| Formula | Case | Method | Remark | Share of the named motion in the band [%] |
|---|---|---|---|---|
| α-cristobalite SiO2(101) with 4.9 single silanols per nm² | band of the symmetric Si-O stretch of O bonded to two Si (mixed with the motion of the slab's own bonds; one mode per cell) at the reacting site after the step O-H* + SiPh(OMe)3 → O-SiPh(OMe)2* + MeOH, 1.6 nm² cell | r²SCAN+rVV10 | the product may have lower forms; less sure, as it couples to atoms that were held | 30 |
| clean Si(001)-2×1 | band of the scissor of GeH2 bonded to two Ge (mixed with the scissor of GeH2 bonded to Ge; one mode per cell) at the reacting site after the step Ge2H6(g) → Ge2H5* + H* (at neighbouring atoms of two dimers in one row (bare Si and bare Ge)), 2.4 nm² cell | r²SCAN+rVV10 | the product may have lower forms | 69 |